First-principles data

Zn substituting for Cu at the (101)[010] symmetric tilt grain boundary in θ-CuAl2, one solute atom per 0.92 nm²
functional: GGA-PBEsol
remark: not checked against measurements; a lower structure of the clean boundary exists
solute segregation energy to the energetically preferred site from a substitutional site in bulk CuAl₂ (negative if bound): -0.01 eV